We ran r2SCAN on Ca4NF5 [Immm] and found that its heat capacity per unit mass at constant volume and 298 K is 0.804 J g⁻¹ K⁻¹. We ran r2SCAN on Mg₂NbN₃ [C2/c, no. 15] and found that its heat capacity per unit mass at constant volume and 298 K is 0.585 J g⁻¹ K⁻¹. When YH₂Br [P3̄m1, no. 164] is calculated with r2SCAN+rVV10, the heat capacity per unit mass at constant volume and 298 K is 0.346 J g⁻¹ K⁻¹. When CsK₄I₅ [Immm, no. 71] is calculated with r2SCAN+rVV10, the heat capacity per unit mass at constant volume and 298 K is 0.267 J g⁻¹ K⁻¹. When Y₂MnF₈ [C2/m, no. 12] is calculated with r2SCAN+U, the heat capacity per unit mass at constant volume and 298 K is 0.613 J g⁻¹ K⁻¹. When lead tellurite [P4₁, no. 76] is calculated with r2SCAN, the heat capacity per unit mass at constant volume and 298 K is 0.270 J g⁻¹ K⁻¹. We ran r2SCAN on hexagonal yttrium phosphate and found that its heat capacity per unit mass at constant volume and 298 K is 0.542 J g⁻¹ K⁻¹. We ran r2SCAN on Na₃BeAlSi₂O₈ [P2₁2₁2, no. 18] and found that its heat capacity per unit mass at constant volume and 298 K is 0.865 J g⁻¹ K⁻¹. When cubic barium fluoride [Fm3̄m, no. 225] is calculated with r2SCAN, the heat capacity per unit mass at constant volume and 298 K is 0.397 J g⁻¹ K⁻¹. We ran r2SCAN+rVV10 on MgHgTe₂ [P3m1, no. 156] and found that its heat capacity per unit mass at constant volume and 298 K is 0.200 J g⁻¹ K⁻¹. We ran r2SCAN on strontium trisulfide [P4̄2₁m, no. 113] and found that its heat capacity per unit mass at constant volume and 298 K is 0.493 J g⁻¹ K⁻¹. We ran r2SCAN on sodium orthoplumbate [P1̄, no. 2] and found that its heat capacity per unit mass at constant volume and 298 K is 0.533 J g⁻¹ K⁻¹. When Cu2SiSeS2 [Imm2] is calculated with r2SCAN, the heat capacity per unit mass at constant volume and 298 K is 0.446 J g⁻¹ K⁻¹. When Rb₂Sn(IO₃)₆ [R3̄, no. 148] is calculated with r2SCAN, the heat capacity per unit mass at constant volume and 298 K is 0.394 J g⁻¹ K⁻¹. We ran r2SCAN on Ag₂Sc₂GeO₆ [C2/m, no. 12] and found that its heat capacity per unit mass at constant volume and 298 K is 0.448 J g⁻¹ K⁻¹. We ran r2SCAN+rVV10 on CaIn₂P₂ [R3̄m, no. 166] and found that its heat capacity per unit mass at constant volume and 298 K is 0.348 J g⁻¹ K⁻¹. When AuAlCr₄S₈ [F4̄3m, no. 216] is calculated with r2SCAN, the heat capacity per unit mass at constant volume and 298 K is 0.442 J g⁻¹ K⁻¹. We ran r2SCAN on BiScS₃ [R3c, no. 161] and found that its heat capacity per unit mass at constant volume and 298 K is 0.330 J g⁻¹ K⁻¹. When chalcopyrite InGaAs₂ is calculated with r2SCAN+rVV10, the heat capacity per unit mass at constant volume and 298 K is 0.280 J g⁻¹ K⁻¹. When Y₂Ag₂SeS₃ [Cm, no. 8] is calculated with r2SCAN, the heat capacity per unit mass at constant volume and 298 K is 0.332 J g⁻¹ K⁻¹. We ran r2SCAN on Na₃Sc(BO₃)₂ [P2₁/c, no. 14] and found that its heat capacity per unit mass at constant volume and 298 K is 0.904 J g⁻¹ K⁻¹. We ran r2SCAN+rVV10 on Ni2P2Se3S3 [P1] and found that its heat capacity per unit mass at constant volume and 298 K is 0.429 J g⁻¹ K⁻¹. We ran r2SCAN+rVV10 on Rb3BP2 [C2/c] and found that its heat capacity per unit mass at constant volume and 298 K is 0.405 J g⁻¹ K⁻¹. We ran r2SCAN on Si₃As₄ [P4̄3m, no. 215] and found that its heat capacity per unit mass at constant volume and 298 K is 0.401 J g⁻¹ K⁻¹.